DFT results

- Ba2MgF6 in I4/mmm, (001)-plane biaxial strain: +1.5%, cell clamped out of plane: DFT (PBEsol) (remark: without LO-TO splitting) top optical phonon 534 cm-1
- CV2 in P-3m1, uniaxial [0001] strain of +3%, laterally clamped: GFN1-xTB (tight binding) (remark: without LO-TO splitting) top optical phonon 404 cm-1
- VRh in Cmmm, +4.5% biaxial strain in the (100) plane: vdW-DF (remark: without LO-TO splitting) top optical phonon 287 cm-1
- CuSnBi in F-43m: r2SCAN meta-GGA (remark: without LO-TO splitting) top optical phonon 106 cm-1
- Al2Te2ClBr in Cm: PET-OMAD-S+D3(BJ) (machine-learned potential) (remark: without LO-TO splitting) top optical phonon 505 cm-1
- TiMo2N in P4/nmm: DFT (PBEsol) (remark: without LO-TO splitting) top optical phonon 645 cm-1
- BaGeF6 in R-3: HSEsol+SOC (remark: without LO-TO splitting) top optical phonon 637 cm-1
- SrPt2Zn3 in P6/mmm: HSE06 hybrid DFT (remark: without LO-TO splitting) top optical phonon 222 cm-1